Simulation summary

We ran LAK + Landauer transport on the asymmetric 26.5° grain boundary (7 -12 4)/(-13 -6 2) (Σ19) in bcc Mo (remark: the same calculation in r2SCAN missed its lab check) and found that its resistance-area product is 1.00 fΩ m², its mean electron reflectivity seen from the (7 -12 4) grain is 53.4 %, its mean electron reflectivity seen from the (-13 -6 2) grain is 54.1 % and its Landauer–Büttiker conductance per unit area is 0.5376 ×10¹⁵ S/m².